hydroxylated monoclinic HfO2(001), with 7.6 bridging OH per nm², Hf atom (bonded to 4 Cl, and to 3 O of the surface) of intact adsorbed HfCl4, coverage 0.95 per nm² by PBEsol ΔSCF on r2SCAN+rVV10 geometries (remark: its lab check passed, but had no case like this; partly dissociated, with a bond stretched by over 18%; its calibration, in a metal, may not carry over; less sure for a transition metal in a compound) -> Hf 4f7/2 core-level binding energy (CLBE, from the surface's pre-adsorption vacuum level, aligned to one measured peak) 21.53 eV